Simulation summary

[HISS] Cd3 Mg2 S1 Te4 (space group #160), (11-20) facet, 6.7 Å thick layer: calculated direct band gap = 2.943 eV
[r2SCAN+D3(BJ)] Pd5 Ti3 (space group #123), Pd-site W (next to 5 Pd and 5 Ti), sublattice concentration 1/20: substitutional energy = 3.04 eV
[HSE] Mg2 P1 Ru2 (space group #12), neutral H interstitial, 30-site supercell: near-Fermi-level density of states (DOS, window half-width ≈ 0.4 eV) = 0.242 states/eV per atom
[GGA-PBEsol] orthorhombic WP, W-site Ag, sublattice concentration 1/16: near-Fermi-level density of states (DOS, window half-width ≈ 0.4 eV) = 0.470 states/eV per atom